Computed values

Task: estimate the B3LYP-D4/C-PCM with 12 explicit outer waters result for aqueous-phase [Zn(C₂H₇NO)(OH)(H₂O)]+ (tetrahedral, singlet, ligand bound by 1 alcohol OH and 1 amine N, protonated at coordinated alcohol O; ligand, in any protonation state: ethanolamine).
Answer: ⟨r(Zn–N_amine)⟩ 2.033 Å, mean bond length from Zn to the ligand's alcohol OH 2.107 Å, mean Zn–O(hydroxo) distance 1.926 Å, average zinc–water bond length 1.991 Å, number of hydrogen bonds donated to outer-sphere water molecules 6 and no. of H-bonds accepted from outer H₂O 3

Task: estimate the CCSD(T)//ωB97X-D3(BJ) result for Cl atom elimination from CClBrI₂ upon gas-phase electron capture to leave the CBrI₂⁻ anion (remark: not checked against measurements).
Answer: thermochemical threshold at 0 K 0.36 eV

Q: What does r2SCAN+rVV10 give for the reaction Ge2H6(g) + Cl* → GeH3* + GeH3Cl(g) (exchange with a surface group; the two bonds swap partners) at a surface Si atom on Si(110):Cl (1.25 nm² surface cell) (remark: includes the strain of a crowded layer)?
A: The ZPE correction to the adsorption energy of the unreacted adsorbed state is 0.02 eV and the ΔZPE of reaction (separated reactants → separated products) is 0.03 eV.

Q: What does RPBE on r2SCAN geometries give for Ta on W's site in amorphous WSi2 (mean over sites) (remark: not checked against measurements; a learned potential made the glass)?
A: The substitution energy relative to bulk Ta and bulk W is -0.40 eV.

Task: estimate the HSE06 + transition-state theory with a kT/h prefactor result for near-interface V_O, a-Al₂O₃ on bixbyite In₂O₃(001) (0.0 Å into the bixbyite In2O3 from interface 1, total charge +2, reaction: H in the O vacancy + H on a nearby anion → the vacancy + H2) (remark: one path at one site in one model; not checked against measurements).
Answer: log10(kf/s⁻¹) with zero-point energy correction at 125 °C -3.4 and log10(kf/s⁻¹) with zero-point energy correction at 400 °C 3.5

Task: estimate the rev-vdW-DF2 result for surface-bound SiClI₃ on silicon-terminated tetragonal WSi₂(112) (remark: this method missed its lab check; an adsorbate has partly split).
Answer: Ead (negative = bound) -1.22 eV and E_f (vs. HCl(g), SiH₄(g), HI(g), H₂(g)) -3.97 eV

Q: What does scalar-relativistic CCSD(T) give for an isolated pair of neutral F and In atoms (lowest electronic state found, head-on collision, by centre-of-mass energy) (remark: not checked against measurements)?
A: The apsis of the collision at 1000 eV is 0.4802 Å and the apsis of the collision at 3000 eV is 0.3128 Å.

Q: What does optB88-vdW//rev-vdW-DF2 give for SiF₂CH₃* → CH₃* + SiF₂* over the Si-terminated (011) facet of PtSi (b < a < c) (remark: the same calculation in rev-vdW-DF2 missed its lab check)?
A: The activation energy from the adsorbed reactant is 1.36 eV.

Task: estimate the transition-state theory on optB88-vdW//r2SCAN+rVV10 result for H2 adsorbed on a full inhibitor layer of ethanol (bound by EtOH → C2H5O* + ½ H2; 5.9 per nm²) on clean (110) facet of Mo (1.54 nm² supercell) (remark: r2SCAN+rVV10 missed its lab check on layers' densities and losses; the reference surface relaxed to a lower form).
Answer: 150 °C rate constant for desorption as the intact molecule, as log10(k/s⁻¹) 11.8, 250 °C rate constant for desorption as the intact molecule, as log10(k/s⁻¹) 11.8, 350 °C rate constant for desorption as the intact molecule, as log10(k/s⁻¹) 11.8 and 450 °C rate constant for desorption as the intact molecule, as log10(k/s⁻¹) 11.7

Q: What does detailed balance with unit sticking on optB88-vdW//rev-vdW-DF2 give for the SiH₃OCH(CH₂N(CH₃)₂)(CH₃) adsorbate on the Ni-terminated δ-Ni₂Si(100) slab (bulk lattice constants b < a < c) (remark: the same calculation in rev-vdW-DF2 missed its lab check on binding energies; some starts fell apart, so it may be short-lived)?
A: The log10 k_des (s⁻¹) at 200 °C is -12.4, the log10 k_des (s⁻¹) at 300 °C is -6.8 and the log10 k_des (s⁻¹) at 400 °C is -3.0.

Q: What does ωB97M-V//r2SCAN+rVV10 with a CCSD(T) cluster correction give for the reaction N-H* + B2H6 → N-B2H5* + H2 (first ligand exchange) on β-Si3N4(0001) with 6.0 NH2 and 6.0 NH per nm² (1.50 nm² cell) (remark: r2SCAN+rVV10 missed its lab check on barriers; a higher saddle may lie on the way; other bonds change too; the saddle covers only a later part of the step)?
A: The activation barrier from the start of the path is 1.78 eV, the ETS − E(separated reactants) is 1.04 eV and the reverse activation energy from the adsorbed products is 1.76 eV.

Task: estimate the HSE result for interstitial H near the interface of SiO2 on the polar faces of GaN (2.2 Å into the GaN from interface 2, the N face, (000-1), of GaN against SiO2, bonded to 1 N at charge +1, bonded to 3 Ga at charge -1) (remark: one site in one model; a metastable level; this method missed its lab check; includes rebonding).
Answer: defect transition level above the valence band of GaN for charge 0 → -1, without lattice relaxation after the transition 2.84 eV, relaxation energy after the vertical transition from charge 0 to -1 1.15 eV, defect transition level above the valence band of GaN for charge -1 → 0, without lattice relaxation after the transition 0.83 eV, relaxation energy after the vertical transition from charge -1 to 0 0.86 eV and mass-weighted distortion ΔQ (0/-1) 2.3 amu^½ Å

Q: What does r2SCAN on HSE06 geometries give for a vacant tin site (Va_Sn) in rutile SnO₂ (charge -3, spin 1/2, about C1 symmetry, nucleus: Sn with 6 O at 1.96 to 2.11 Å, 3.84 Å from the atom with the most spin) (remark: the isotropic part lacks core polarization)?
A: The Fermi contact term of the ¹¹⁹Sn hyperfine interaction is 28.4 MHz and the A_dip(¹¹⁹Sn) (A∥ = A_iso + 2A_dip) is -0.45 MHz.

Task: estimate the optB88-vdW on rev-vdW-DF2 geometries result for an ordered monolayer of the carboxylic acid C13H10O2 (R-COOH → RCOO* + ½ H2, R = biphenyl-4-yl) on clean Cu(111) single-crystal surface (5.21 molecules/nm², 2 per cell) (remark: not checked against measurements; noisy by about 0.05 eV).
Answer: work function of the unfunctionalized surface 5.09 eV

Task: estimate the HSE result for gallium hopping between interstitial positions in C-type Y₂O₃ (path: the lowest for long-range travel, charge +1) (remark: a rival form or path lies close; not checked against measurements).
Answer: minimum eigenvalue of ΔPij = Pij(saddle) − ⟨Pij(ground state)⟩, averaged over orientations, P being the elastic dipole tensor (positive for expansion) 2.5 eV, ΔP2 (ΔP1 ≤ ΔP2 ≤ ΔP3), principal values of the saddle-point elastic dipole minus the orientation-averaged ground-state dipole, positive = expansive 4.4 eV and ΔP_max, largest principal elastic dipole of the transition state after subtracting the orientation-averaged ground-state dipole (positive for dilatation of the crystal) 8.6 eV

Q: What does r²SCAN give for an O atom (bonded to 3 Ga; 3.22 Å from the defect) at an O vacancy (charge 0; the missing O was bonded to 4 Ga; nearest metals Ga at 1.3 Å, Ga at 1.6 Å, Ga at 2.3 Å, Ga at 2.3 Å and Ga at 3.4 Å) in amorphous ternary oxide containing indium and gallium in a mole ratio of 1 to 5 (remark: not checked against measurements; a learned potential made the glass; with the core hole its sign may differ)?
A: The O 1s binding energy shift without final-state effects, relative to the O average in the defect-free film is 0.02 eV and the initial-state oxygen 1s core-electron binding energy minus that of the same atom without the defect is -0.04 eV.

Task: estimate the RPBE//rev-vdW-DF2 result for the reaction cyclo[C(C(C)(CH))CHCHCCHCH]* → CHCHC(C(C)(CH))CHCHC* on Ru(10-11) (remark: not checked against measurements).
Answer: energy change of the surface reaction, each species adsorbed on its own -0.32 eV

Q: What does HSE06 on r2SCAN geometries give for an O atom (bonded to 1 Ga and 3 Zn; 3.11 Å from the defect) at an O vacancy holding one H (charge -1; as H on metal; the missing O was bonded to 2 Ga and 2 Zn; nearest metals Ga at 1.3 Å, Zn at 1.8 Å, Zn at 2.0 Å, Zn at 3.1 Å and Ga at 3.6 Å) in amorphous In-Ga-Zn oxide (In:Ga:Zn = 1:3:6) (remark: such values missed their lab check; a learned potential made the glass; metals trap two of the electrons, and in HSE06 such forms are almost never as stable as charge +1; includes a lasting rearrangement of the glass)?
A: The nuclear quadrupole coupling constant C_Q of ¹⁷O is 2.42 MHz.

Q: What does CCSD(T)//ωB97X-D3(BJ) give for the gas-phase ion-pair formation e⁻ + Si(allyl)H3 → Si(allyl)H2⁺ + H⁻ + e⁻ (remark: not checked against measurements)?
A: The thermochemical threshold at 0 K is 9.73 eV.

Q: What does r2SCAN-D4/SMD//B3LYP-D4 with 12 explicit outer waters give for [Ru(H₂O)₆]³⁺(aq) + C₃H₅NO₂S²⁻(aq) ⇌ [Ru(C₃H₅NO₂S)(H₂O)₃]⁺(aq) + 3 H₂O (ligand, in any protonation state: L-cysteinate) (remark: the same calculation in ωB97M-V/SMD missed its lab check; the method's mean absolute error on like measurements is 1.9 log units)?
A: The binding constant expressed as log10 K at 25 °C is 32.1.

Q: What does B2GP-PLYP-D3(BJ)//ωB97X-D3(BJ) give for the gas-phase dissociation AsH2(SMe) → AsH2 + SMe (remark: not checked against measurements)?
A: The bond dissociation energy at 0 K is 2.41 eV.

Q: What does HSE give for an In dangling bond (backed by two P and one O) near the interface of Al2O3 on In-terminated InP(001) (0.3 Å into the InP from interface 2, the lower cation-terminated (001) face of InP against Al2O3) (remark: one site in one model; the defect moves or rebonds away from this site)?
A: The net spin magnetic moment in charge state +1 is 0.00 Bohr magnetons, the shortest bond length of the In atom, to O, charge state +1 is 2.091 Å and the IAO charge on the indium atom (q = +1) is 0.81 e.

Task: estimate the r²SCAN result for a suspended 0.75 nm diameter [111]-oriented nanowire of Al (Fm3̄m) (19 atoms/cell).
Answer: density of states at the Fermi level 0.275 states/(eV atom)

Q: What does HSE give for a vacancy of O in cubic Sc2O3 (Ia-3) (in its lowest form at each charge) (remark: not checked against measurements)?
A: The relaxation volume in charge state 0 is 0.1 Å3, the minimum dE_f/dε over defect orientations for biaxial tensile strain in the (001) plane, charge state 0 is -8 meV/%, the (dE_f/dε_∥)_max over orientations, (001) biaxial strain, tension positive, q = 0 is 8 meV/%, the strain derivative of the defect formation energy for uniaxial stress along [110] (tensile strain positive), charge state 0, minimum over defect orientations is -9 meV/% and the strain derivative of the defect formation energy for uniaxial stress along [110] (tensile strain positive), charge state 0, maximum over defect orientations is 4 meV/%.